Calculated properties

crystal & space group & system & theory & result \\
\hline
Ba2CuGa7 & C222, No. 21 & Zn dopant on a Ga site (site 1 of 5), sublattice concentration 1/21 & MACE-MPA-0 (machine-learned potential) & substitution energy 0.27 eV \\
L12 TiRh3 & - & Bi dopant on a Ti site, Bi doping level: 25% & optPBE-vdW & density of states N(E) averaged over approximately EF ± 0.4 eV 0.852 states/eV per atom \\
RhBiS2 & R-3m, No. 166 & Cl dopant on a S site, sublattice concentration 1/14 & optPBE-vdW & substitution energy 0.04 eV \\
HfNb5C3N3 & P3m1, No. 156 & Pb dopant on a Hf site, sublattice concentration 1/4 & DFT-r2SCAN & length of lattice vector a 3.065 Å; c 16.58 Å; avg. dopant–NN distance (6 neighbors) 2.383 Å; ΔV_atom/V_atom 1.019 % \\
Cd3Hg2Se5 & Imm2, No. 44 & Cl dopant on a Se site (site 1 of 3), Cl doping level: 20% & DFT-HSE06 & theoretical largest eigenvalue gap in the neighborhood of the Fermi level 0.422 eV; theoretical occupied-unoccupied gap 0.000 eV \\
low-pressure magnesium boron nitride & - & - & B1WC & theoretical largest eigenvalue gap in the neighborhood of the Fermi level 2.434 eV; theoretical occupied-unoccupied gap 2.434 eV \\
Sc5SiTe5 & P-1, No. 2 & Se dopant on a Te site (site 3 of 3), sublattice concentration 1/15 & r2SCAN+SOC & density of states N(E) averaged over approximately EF ± 0.4 eV 0.303 states/eV per atom \\
RuPd3SiGe3 & Pm, No. 6 & - & PET-MAD-S 1.6 (machine-learned potential) & shear sound speed (polycrystalline) 2.186 km s⁻¹; ΘD (elastic) 293.8 K \\